Computed values

harmonic transition-state theory on rev-vdW-DF2 gives decomposition of adsorbed CHCHCH to adsorbed C2H2 and adsorbed CH on the Mo(110) surface (remark: this method missed its lab check on barriers) a log10 of the forward rate constant in s⁻¹ (200 °C) of 11.2, a log10 of the forward rate constant in s⁻¹ (300 °C) of 11.5, a log10 of the forward rate constant in s⁻¹ (400 °C) of 11.7 and a log10 of the backward rate constant in s⁻¹ (300 °C, per site at unit coverages) of 0.9.
HSE06-D3//r2SCAN+rVV10 gives SiH4 adsorbed on amorphous SiO2 with 4.1 F per nm² (coverage 0.69 per nm², intact) (remark: not checked against measurements; one small patch, and a learned potential made the glass; the surface is metastable, as it has a lower form) an adsorption energy (negative if bound) of -0.37 eV.
HSE06 ΔSCF on r2SCAN geometries predicts that the metal atom (of those within 4 Å) whose 1s level changes most at interstitial H (charge +1) in a-InGaZnO4 (low density, 5.24 g/cc) (remark: not checked against measurements; a learned potential made the glass; without the cell's charged background, about 0.2 eV higher per unit of positive charge; some sites aren't minima in HSE06) has a core-level Ga 2p binding-energy shift (relative to its element's mean in the defect-free film, mean over 11 sites where that is Ga) of 0.27 eV, a core-level Ga 2p binding-energy shift (relative to its element's mean in the defect-free film, lowest of 11 sites where that is Ga) of -0.03 eV and a core-level Ga 2p binding-energy shift (relative to its element's mean in the defect-free film, highest of 11 sites where that is Ga) of 0.69 eV.
DFT-PBEsol gives Cr_Sc in L12 scandium trialuminide (Pm-3m) (remark: not checked against measurements) a relaxation volume of -8.5 Å³, a local moment on the solute of 2.4 μB, a change in the total moment from the defect of 2.5 μB, a slope of the formation energy with tensile biaxial strain in the (001) plane of 77 meV/% and a slope of the formation energy with tensile strain under uniaxial stress along [100] of 31 meV/%.
DFT-r2SCAN predicts that C_O in the Ru(0001)/a-HfO2/Ru(0001) stack (site coordinated to 3 Hf and 1 Ru, 1.3 Å from the electrode's surface plane at interface 1, 10.5×10¹³ cm⁻²) (remark: one site in one model; the defect moves or rebonds away from this site; includes another atom's leaving its site) has a number of Bader electrons that the electrode gains from the defect of -0.02, a length of the C atom's shortest bond, to Ru of 1.98 Å and a Bader charge of the C atom of -1.14 e.
B2GP-PLYP-D3(BJ)//ωB97X-D3(BJ) gives the gas-phase ion-pair formation e⁻ + SiCl(OMe)2 → Si(OMe)2⁺ + Cl⁻ + e⁻ (remark: not checked against measurements) a thermochemical threshold energy at 0 K of 7.64 eV.
PBE0-D3(BJ)/SMD//B3LYP-D4 with no outer waters gives the reaction [Ga(H2O)6]³⁺ + C3H2O4²⁻ ⇌ [Ga(C3H2O4)(H2O)4]⁺ + 2 H2O in aqueous solution (ligand, in any protonation state: malonate) (remark: the same calculation in ωB97M-V/SMD missed its lab check; the method's mean absolute error on like measurements is 8.8 log units) a log10 of the binding constant at 25 °C of 25.2.
DFT-r2SCAN predicts that Pt_Ta in B-tantalum pentoxide (remark: the spin is unsure) has a unpaired electrons (charge -3) of 0.0, a local moment on the Pt atom (charge +3, in its PAW sphere) of 0.48 μB, a local moment on the Pt atom (charge +2, in its PAW sphere) of 0.71 μB, a local moment on the Pt atom (charge +1, in its PAW sphere) of 0.56 μB, a local moment on the Pt atom (charge 0, in its PAW sphere) of 0.27 μB and a local moment on the Pt atom (charge -2, in its PAW sphere) of 0.60 μB.
ωB97M-V//ωB97X-D3(BJ) predicts that IrF(CO)3⁺ → Ir(CO)3⁺ + F (gas phase) (remark: not checked against measurements) has a dissociation energy at 0 K of 3.36 eV.
DFT-r2SCAN predicts that N_Al in aluminum nitride (net spin moment: 1 μB for charge +1, 0 μB for charge 0) has a mass-weighted displacement ΔQ between the charge states (+1/0) of 2.61 amu^½ Å and a largest displacement of an atom between the charge states (+1/0) of 0.64 Å.
r2SCAN ΔSCF on r2SCAN+rVV10 geometries gives a surface Al atom (bonded to 3 O, and to C of the adsorbate; 0.2 Å above the adsorbate-free surface's top heavy atom) beside intact adsorbed GaEt3 on clean α-Al2O3(0001) (coverage = 0.73/nm2) (remark: its lab check passed, but had no case like this; at best metastable, as a reacted form is lower) a core-level Al 2p3/2 binding-energy shift (relative to the substrate's own line) of 0.33 eV, an initial-state part of the Al 2p3/2 shift (relative to the substrate's own line) of 0.02 eV and a final-state (screening) part of the Al 2p3/2 shift (relative to the substrate's own line) of 0.31 eV.
DFT-r2SCAN gives HfMo2 (Fd-3m) (remark: not checked against measurements) a product ρλ of resistivity and mean free path (constant mean free path) of 12.1 ×10⁻¹⁶ Ω m².
harmonic transition-state theory on RPBE//rev-vdW-DF2 gives the reaction NHN* → N2* + H* on Ni(111) a log10 of the forward rate constant in s⁻¹ (200 °C) of 5.7, a log10 of the forward rate constant in s⁻¹ (300 °C) of 7.0, a log10 of the forward rate constant in s⁻¹ (400 °C) of 7.9 and a log10 of the backward rate constant in s⁻¹ (300 °C, per site at unit coverages) of -5.2.
DFT-PBEsol predicts that a 3-atom Ta cluster on Ti(0001) (lowest flat-lying form) (remark: the program warned about an electronic state; the slab's magnetism may be an artefact) has a shortest Ta-Ta distance within the cluster of 2.67 Å, a shortest distance to a surface Ti atom of 2.58 Å, a net Hirshfeld spin moment on the cluster of 0.0 μB and an adhesion energy against the free cluster frozen in this shape (positive if bound) of 13.16 eV.
scalar-relativistic Hartree-Fock predicts that the isolated neutral Cl–K diatomic system (collision: head-on, energy: CM frame, electronic state: lowest found) (remark: not checked against measurements) has a distance of closest approach (at 1 eV) of 1.952 Å, a distance of closest approach (at 3 eV) of 1.852 Å, a distance of closest approach (at 10 eV) of 1.637 Å, a distance of closest approach (at 30 eV) of 1.313 Å, a distance of closest approach (at 100 eV) of 0.979 Å and a distance of closest approach (at 300 eV) of 0.713 Å.
B2GP-PLYP-D3(BJ)//ωB97X-D3(BJ) gives gaseous Zr(NEtMe)2 (name: bis(ethylmethylamido)zirconium) (remark: not checked against measurements; a ground state's spin is unsure; spin-contaminated) a vertical electron affinity of 0.14 eV and an adiabatic electron affinity of 0.30 eV.
ωB97X-D3(BJ) gives gaseous AlH3(thf)⁺ (doublet, cation of: trihydrido(tetrahydrofuran)aluminium) a shortest Al-H distance (center to ligand) of 1.553 Å, a longest Al-H distance (center to ligand) of 1.675 Å, a Al-O distance of 1.814 Å, a smallest H-Al-H angle of 56 degrees, a largest H-Al-H angle of 132 degrees and a smallest H-Al-O angle of 106 degrees.
B3LYP-D4/C-PCM predicts that F⁻-mediated splitting of Si(OSiH3)(OH)2-OH (SiO2 model cluster) at its Si–O bond under aqueous conditions (microsolvated by 3 extra waters, 1 mol/L etchant, associative route) (remark: this method missed its lab check) has a Gibbs energy rise at 25 °C (between the two points that set ωB97M-V's barrier) of 88.0 kJ/mol.
harmonic transition-state theory on r2SCAN+rVV10//rev-vdW-DF2 predicts that the reaction Ni(acac)* → Ni* + acac* on Si-terminated NiSi2(111) (acac: acetylacetonate) (remark: the same calculation in rev-vdW-DF2 missed its lab check on barriers; the barrier may be far too high, as the path may not begin at the reactant's lowest pose; an earlier saddle may be higher) has a log10 of the forward rate constant in s⁻¹ (200 °C) of 5.9, a log10 of the forward rate constant in s⁻¹ (300 °C) of 7.4, a log10 of the forward rate constant in s⁻¹ (400 °C) of 8.5 and a log10 of the backward rate constant in s⁻¹ (300 °C, per site at unit coverages) of 7.4.
LAK on r2SCAN geometries predicts that Ge-doped InAs (F-43m, 5.6×10²⁰ cm⁻³, 3.12% of As sites substituted) (periodic impurity array (q = 0), undoped r2SCAN+rVV10 latt. params., w/o SOC) (remark: not checked against measurements) has a Fermi level below the valence band edge of 0.159 eV and a Fermi level below the conduction band edge of 0.705 eV.
DFT-r2SCAN predicts that a Ga atom (bonded to 5 O; 2.89 Å from the defect) at an O vacancy holding two H (charge +2; as one H on metal and a hydroxyl; the missing O was bonded to 3 Ga; nearest metals Ga at 1.8 Å, Ga at 1.8 Å, Ga at 2.6 Å, Ga at 3.1 Å and Ga at 3.5 Å) in amorphous-phase Ga2O3 (remark: not checked against measurements; a learned potential made the glass; without the cell's charged background, about 0.2 eV higher per unit of positive charge; with the core hole its sign may differ) has an initial-state Ga 1s binding-energy shift (relative to its element's mean in the defect-free film) of -0.12 eV and an initial-state Ga 1s binding-energy shift (relative to the same atom without the defect) of 0.12 eV.
r2SCAN+rVV10 predicts that the reaction Al* + 3 F* + 2 CH3CN(g) → Al vacancy + AlF3(CH3CN)2(g) at a top Al atom (originally bonded to 5 F) on α-AlF3(01-12) at its fivefold site (1.92 nm² cell) (remark: not checked against measurements) has an overall reaction energy per atom removed of 3.73 eV.
rev-vdW-DF2 predicts that H adatom on Rh(111) precovered with 9.9 O atoms per nm² (slab area 1.01 × 10⁻¹⁴ cm² per cell) (remark: the search may have missed a lower arrangement of the layer) has a net Bader charge on the adsorbate of -0.09 e, a work function change on adsorption of -0.03 eV and a highest harmonic wavenumber of the adsorbate of 1186 cm-1.
ωB97M-V//ωB97X-D3(BJ) predicts that gaseous Cu(acac)(NCMe) (name: (acetonitrile)(acetylacetonato)copper) has a Cu 3d share of the orbital emptied by vertical ionization of 56 %, a O 2p share of the orbital emptied by vertical ionization of 32 %, a C 2p share of the orbital emptied by vertical ionization of 8 % and a root-mean-square radius of the orbital emptied by vertical ionization of 1.7 Å.
DFT-r2SCAN predicts that a random bcc W0.917Si0.083 alloy has a mean Bader charge of W of 0.03 e and a mean Bader charge of Si of -0.37 e.
ωB97X-D3(BJ) gives gaseous GaBr3(NHMe2)⁺ (doublet, cation of: tribromo(dimethylamine)gallium) a largest Br-Ga-N angle of 112 degrees.
ωB97M-V//ωB97X-D3(BJ) predicts that the reaction AsH(g) → As(g) + H(g) (remark: not checked against measurements) has a bond dissociation energy at 0 K of 2.78 eV.
harmonic transition-state theory on r2SCAN+rVV10//rev-vdW-DF2 predicts that the elementary step cyclo[CH(SiH2)CHCHCHCH]* → cyclo[CH(SiH)CHCHCHCH]* + H* on the Co/Si-terminated CoSi(100) surface (remark: the same calculation in rev-vdW-DF2 missed its lab check on barriers; the slab's lower magnetic state isn't used) has a log10 of the forward rate constant in s⁻¹ (200 °C) of 9.8, a log10 of the forward rate constant in s⁻¹ (300 °C) of 10.5 and a log10 of the forward rate constant in s⁻¹ (400 °C) of 11.0.
DFT-r2SCAN predicts that an N vacancy near the interface of Si3N4 on Si(001) (3.3 Å into the amorphous Si3N4 from interface 2, at a site bonded to 3 Si) (remark: one site in one model; one charge is only metastable; the same calculation in HSE06 missed its lab check) has a transition level above valence band of Si (0/-1) of -0.21 eV.
r2SCAN ΔSCF on r2SCAN+rVV10 geometries gives a Hf atom (bonded to 4 Br, and to 3 O of the surface) of intact adsorbed HfBr4 on 4H-SiC(0001) with a monolayer of OH (one on each top Si site) (coverage = 1.02/nm2) (remark: its lab check passed, but had no case like this; an idealized termination; its calibration, in a metal, may not carry over; less sure for a transition metal in a compound) a core-level Hf 4f7/2 binding energy (from the vacuum level of the adsorbate-free surface, calibrated to one measured line) of 21.79 eV.
RPBE//rev-vdW-DF2 gives the OSiO/Ir(211) adsorption system (remark: the same calculation in rev-vdW-DF2 missed its lab check) a formation energy (against H2O(g), SiH4(g) and H2(g)) of -1.64 eV.
scalar-relativistic r2SCAN predicts that an isolated pair of neutral Be and Sc atoms (lowest electronic state found, classical scattering by the repulsive part of the potential, by centre-of-mass energy) (remark: not checked against measurements) has a momentum-transfer cross section (at 100 eV) of 1.85 Å², a momentum-transfer cross section (at 300 eV) of 0.915 Å², a momentum-transfer cross section (at 1000 eV) of 0.357 Å² and a momentum-transfer cross section (at 3000 eV) of 0.131 Å².